DFT results

* amorphous InGaZnO4, Zn atom (bonded to 4 O; 3.68 Å from the defect) at an O vacancy (charge 0; the missing O was bonded to 2 Ga and 1 Zn; nearest metals Ga at 1.4 Å, Ga at 1.5 Å, Zn at 2.8 Å, In at 2.9 Å and In at 3.4 Å): HSE06 on r2SCAN geometries (remark: such values missed their lab check; a learned potential made the glass; includes a lasting rearrangement of the glass) ⁶⁷Zn quadrupole coupling constant (C_Q) 25.0 MHz
* amorphous HfO2 with 6.7 F per nm², reaction Hf(NMe2)3* + F* → Hf vacancy + HfF(NMe2)3(g) at a top Hf atom (originally bonded to 5 F and 1 O), 1.19 nm² cell: rev-vdW-DF2//r2SCAN+rVV10 (remark: not checked against measurements; one patch of a glass that a learned potential made; the surface is metastable, as it has a lower form) etch product desorption energy 3.93 eV
* oxygen vacancy (V_O) in the vicinity of the GeO2/Ge(001) interface, 0.6 Å into the amorphous GeO2 from interface 1, total charge +1, reaction: among the atoms of Ge-H-Ge, a step that breaks Ge-H and forms Ge-Ge and O-H: HISS + transition-state theory with a kT/h prefactor (remark: one path at one site in one model; a more direct path may be much lower; an end point may not be fully relaxed; may include a change elsewhere in the stack; more than one step, with one saddle converged; the path dips below its end; the products have a lower arrangement; not checked against measurements) log10 of the backward rate constant in s⁻¹, including ZPE correction, at 125 °C 0.2, log10 of the backward rate constant in s⁻¹, including ZPE correction, at 400 °C 5.6
* a-Al2O3 with OH coverage of 7.2 nm⁻², F atom (bonded to Cl, and to Al of the surface) of intact adsorbed ClF3, θ = 0.90 nm⁻²: HSE06 ΔSCF on r2SCAN+rVV10 geometries (remark: not checked against measurements; one small patch, and a learned potential made the glass; the surface is metastable, as it has a lower form; at best metastable, as a reacted form is lower) F 1s CLS (ref. F bonded to Cl in ClF3 gas, heavy-neighbour distance 1.71 Å) -2.58 eV
* AsGa (F-43m), ordered alloy with boron at a site fraction x = 1/8 on the gallium sublattice, electrically neutral F-43m cell of Ga7BAs8, shear loading along [11-2] on (111), fully relaxed apart from the imposed shear: r2SCAN meta-GGA Cauchy shear stress at 1.4% shear strain 0.59 GPa, Cauchy shear stress at 3.5% shear strain 1.43 GPa, Cauchy shear stress at 7% shear strain 2.68 GPa, Cauchy shear stress at 10.5% shear strain 3.75 GPa, Cauchy shear stress at 14% shear strain 4.64 GPa, Cauchy shear stress at 17.5% shear strain 5.35 GPa
* gas-phase reaction Al(C2H5)3 → Al(C2H5) + CH3CH2CH2CH3: r2SCAN-D4//PBE0-D3(BJ) (remark: not checked against measurements) reaction enthalpy ΔrH at T = 298 K 138.6 kJ mol⁻¹
* gas-phase reaction BMeF2 → BMeF + F: CCSD(T)//PBE0-D3(BJ) (remark: not checked against measurements) bond dissociation enthalpy, ΔH_298 718.4 kJ mol⁻¹
* wurtzite-type Al0.75Sc0.25N with calcium substituted on 4.17% and hafnium on 4.17% of the cation sites, σ = 0, single SQS configuration, Al32Sc12Hf2Ca2N48: GGA-PBEsol (remark: the same calculation in r2SCAN+rVV10 missed its lab check) high-frequency dielectric constant perpendicular to the c axis 5.41, extraordinary component of the high-frequency dielectric tensor, E ∥ c 5.70